## Ti3MoN2 (1 0 0) [Imm2], 4.2-Å-thick slab
DFT-PBEsol results
density of states N(E) averaged over approximately E_F ± 0.2 eV: 0.840 states/eV per atom

## SnCu, (10-10) film, ≈7 Å thick, Sn → Al substitution at the outermost Sn sites
optB88-vdW results
density of states N(E) averaged over approximately E_F ± 0.2 eV: 0.392 states/eV per atom

## C54 TiGe2 [Fddd], (100) surface, 3.7 Å film
WC results
density of states N(E) averaged over approximately E_F ± 0.2 eV: 0.749 states/eV per atom

## TaGeSi [P3_212]
DFT (LDA) results
remark: doubtful
density of states N(E) averaged over approximately E_F ± 0.2 eV: 0.367 states/eV per atom